Crystal; Theory; Remark; Fraction of Al with CN = 4 [%]; Fraction of Al with CN = 5 [%]; Fraction of Al with CN = 6 [%]
amorphous In-Al oxide (In:Al = 2:1); r²SCAN; "a learned potential made the glass; not checked against measurements"; 62; 37; 2